DFT results

PET-OMAD-S (machine-learned potential) gives the cesium rubidium arsenide CsRb2As in Fm-3m a bulk modulus of 14 GPa.

rVV10 gives the hafnium titanium telluride HfTiTe4 in P2/m a bulk modulus of 32 GPa.

rVV10 gives MgNbI4 in R-3m a bulk modulus of 24 GPa.

PBEsol predicts that CN3Nb2Ta2 in P3m1 has a bulk modulus of 331 GPa.

PBEsol gives Ba2Br3H3O3Sr in R3 a bulk modulus of 34 GPa.

PBEsol gives AlAsGa4P4 in I-4m2 a bulk modulus of 82 GPa.

PBEsol gives BiGa4P2Sb in P-4m2 a bulk modulus of 61 GPa.

PET-OMAD-S (machine-learned potential) predicts that the sodium barium strontium arsenide Na2BaSrAs2 in P-4m2 has a bulk modulus of 28 GPa.

PBEsol predicts that the Rh-Fe compound Rh2Fe3 in I4/mmm has a bulk modulus of 205 GPa.

HSE06 gives Ba2ZnSn in Fm-3m a bulk modulus of 25 GPa.

r²SCAN gives Nb3C2 in P4/mbm a bulk modulus of 267 GPa.

r²SCAN predicts that SrPtSe6 in P-1 has a bulk modulus of 20 GPa.

MACE-MPA-0 (machine-learned potential) gives Hf3ON in R3m a bulk modulus of 167 GPa.

PBEsol predicts that Cd2Pb2SeS3 in C2 has a bulk modulus of 63 GPa.

PET-OMat-S (machine-learned potential) predicts that the manganese iron cobalt silicide Mn2FeCo3Si6 in C2/m has a bulk modulus of 224 GPa.

PBEsol gives the hafnium niobium tantalum carbide HfNb2TaC4 in Pmmm a bulk modulus of 308 GPa.

HSE06 gives the Nb-Mo compound NbMo3 in P4_2/mmc a bulk modulus of 260 GPa.

HSE06 predicts that SrSe4 in Cmmm (remark: doubtful: it relaxed to a cell whose proportions differ from the given one's by over 8%) has a bulk modulus of 9 GPa.

PBEsol gives the tungsten tantalum silicide W2TaSi6 in Fmmm a bulk modulus of 218 GPa.

PBEsol gives Ni4CuAgAl6 in C2/m a bulk modulus of 155 GPa.

PET-MAD-S 1.6 (machine-learned potential) predicts that C4SiTiV2 in Pmm2 has a bulk modulus of 206 GPa.

HISS predicts that the Ba-Sr-Cd compound BaSr2Cd in I4/mmm has a bulk modulus of 14 GPa.

PBEsol predicts that SrCaMgPAs in Cmc21 has a bulk modulus of 46 GPa.

PBEsol predicts that Cd2P4SiSn in I-42m has a bulk modulus of 73 GPa.

PET-OMAD-S (machine-learned potential) gives the Be-Hf compound Be5Hf in P6/mmm a bulk modulus of 118 GPa.

HSE12 gives the Ag-Ru compound AgRu7 in P4/mmm a bulk modulus of 277 GPa.

PBEsol predicts that ClF2Na3 in P-3m1 has a bulk modulus of 38 GPa.

PBEsol gives the rubidium cesium thorium oxide Rb2Cs2ThO4 in C2/m a bulk modulus of 16 GPa.

PET-OMAD-S (machine-learned potential) gives Ti2Ge3C5 in R3m a bulk modulus of 169 GPa.

PBEsol gives the cadmium scandium indium nitride CdSc2InN in P4/mmm a bulk modulus of 100 GPa.

MACE-MPA-0 (machine-learned potential) predicts that Cr3Si-type PtTa3 has a bulk modulus of 305 GPa.

PBEsol gives the lutetium ruthenium gallium boride LuRu2Ga2B in P4/mmm a bulk modulus of 169 GPa.